r2SCAN predicts that B6 Fe5 (Cmmm) has a modulus of rigidity of 163 GPa and a tensile modulus of 399 GPa.

r2SCAN gives the (150) surface of YZn2Ga (Cmcm) an E$_{vac}$ − E$_{F}$ of 4.04 eV.

r²SCAN with independent particles and HSE06's gap gives defect chalcopyrite ZnAl$_{2}$Te$_{4}$ (gap: HSE06, wavelength: 193, thickness: 500) a spread in the absorption edge across light polarizations of 0.02 eV, an absorption coefficient at 193 nm of 158.58 per μm, a photovoltaic efficiency limit for an absorber thickness of 500 nm of 10.3 % and an ε$_{∞}$ (IPA) of 7.19.

r2SCAN predicts that the (100) facet of Ni3 Pt13 (Amm2) has a surface energy σ of 2.01 J/m².

r²SCAN+rVV10 predicts that Cd2 Cu1 In1 S4 (I-4) has a bulk modulus B of 70 GPa.

r2SCAN predicts that ordered Zr$_{0.5}$Ti$_{0.5}$NbO$_{3}$N (P-1) has a mass density of 5.72 g cm⁻³, a signed distance to the hull of all other phases (positive above) of 22 meV atom⁻¹ and a cohesive energy of 6.89 eV atom⁻¹.

r²SCAN+rVV10 gives Al3 Li1 Se14 Y6 (P3) an atomic volume of 23.2 Å³ per atom.

r2SCAN gives As1 Li1 O4 Sr1 (P6$_{3}$) an atomic volume of 13.6 Å³ per atom.

r2SCAN predicts that Al6 Si2 Zn1 (C2/m) (spin-orbit: if heavy) has a logarithmic average phonon frequency ω$_{log}$ in r2SCAN, including any spin-orbit correction of 19.6 meV, a clean-limit London penetration depth (r2SCAN, with any spin-orbit correction) of 26 nm, a r2SCAN superconducting coherence length in the clean limit, including any spin-orbit correction of 164 nm, a superconducting gap variation across the Fermi surface (r2SCAN, SOC-corrected where applicable) of 31 % and an electron–phonon coupling constant times mean square phonon energy (r2SCAN, including any spin–orbit correction) of 424 meV².

HSE06 gives As2 Cd1 Mg1 Zn1 (I4$_{1}$/acd) a theoretical electronic band gap of 0.95 eV.

r²SCAN+rVV10 with independent particles and HSE06's gap predicts that Cd9 Ga4 Te11 (Pmm2) has a spread in the absorption edge across light polarizations of 0.72 eV, an ε$_{∞}$ (IPA) of 8.97, a photovoltaic efficiency limit for an absorber thickness of 500 nm of 16.5 % and an absorption coefficient at 589 nm of 8.41 per μm.

r2SCAN predicts that the (331) facet of In1 Lu1 Rh2 (Fm-3m) has a surface energy σ of 1.70 J/m².